First-principles data

Within r2SCAN+rVV10, MgCN2 [R-3m] is found to have a wavenumber of the lowest optical phonon at the Γ point of 263 cm-1 and an ω_max(Γ) with LO–TO splitting of 2286 cm-1.
In experiments on FeS2 (Pa-3), the shear modulus is 132.5 GPa (pyrite) and the Young's modulus is 286.8 GPa (pyrite, 298 K, average value). Within DFT-r2SCAN, pyrite FeS2 [Pa-3] is found to have a G of 145 GPa and a Young's modulus (Y) of 332 GPa.
Cs2HgPb intermetallic [I-42d] was studied in DFT-r2SCAN, where its mass density equals 5.77 g/cc, its E_hull (compound itself excluded from the hull) equals 54 meV atom⁻¹, its E_coh equals 1.44 eV atom⁻¹ and its density of states at the Fermi energy equals 0.48 per eV per atom.
Within r2SCAN+rVV10, the manganese vanadium telluride Mn2VTe5 [C2] is found to have an enthalpy of formation of -0.4 eV atom⁻¹.
the cobalt beryllium silicide Co7BeSi3 [R3m] (double counting: fixed, bands: pbesol, kelvin: 600) was studied in PBEsol+DMFT at 600 K with a fixed double counting, paramagnetic, where its DMFT spectral gap in the paramagnetic state equals 0.0 eV, its DMFT quasiparticle mass enhancement m*/mb equals 2.11, its DMFT-calculated electronic heat capacity coefficient per f.u. equals 83.7 mJ/(mol K²), its largest screened local moment along one axis from paramagnetic DMFT equals 0.92 μ_B and its maximum instantaneous local moment along a single axis (DMFT) equals 1.59 μ_B.
Within DFT-r2SCAN, Ta10Ag10Zn17Ge4 [P4/m] is found to have a volume of 16 A^3/atom.
Within DFT-r2SCAN, CaZn3O4 [Cm] is found to have a computed electronic band gap of 1.8 eV.
Within r2SCAN+rVV10, ScCoBi7 intermetallic [P6_3/mmc] is found to have an enthalpy of formation of 0.1 eV atom⁻¹.
the hafnium telluride Hf2Te5 [C2/m] was studied in r2SCAN+rVV10, where its mass density equals 7.48 g/cc, its E_hull (compound itself excluded from the hull) equals 27 meV atom⁻¹, its E_coh equals 4.52 eV atom⁻¹ and its density of states at the Fermi energy equals 0.05 per eV per atom.
Within DFT-r2SCAN, the lanthanum cobalt silicide LaCoSi [P4/nmm] is found to have a volume of 20 A^3/atom.
CsPt2In intermetallic [C2/c] was studied in DFT-r2SCAN, where its mass density equals 10.29 g/cc, its E_hull (compound itself excluded from the hull) equals 304 meV atom⁻¹, its E_coh equals 3.72 eV atom⁻¹ and its density of states at the Fermi energy equals 0.34 per eV per atom.
Within DFT-r2SCAN, the vanadium zinc silicide V2ZnSi3 [C2] is found to have a volume of 13 A^3/atom.
Within DFT-r2SCAN, the (30-31) surface of MnCo3 [P63/mmc] is found to have a WF of 4.2 eV.
the silver copper iodide AgCuI2 [I-42d] was studied in r2SCAN+rVV10, where its G equals 8 GPa and its Young's modulus (Y) equals 23 GPa.
CuIrO3 [P21] was studied in DFT-r2SCAN, where its enthalpy of formation equals -0.8 eV atom⁻¹.
BaZnSb2O5 [P4mm] was studied in DFT-r2SCAN, where its mass density equals 6.04 g/cc, its E_hull (compound itself excluded from the hull) equals 149 meV atom⁻¹ and its E_coh equals 4.29 eV atom⁻¹.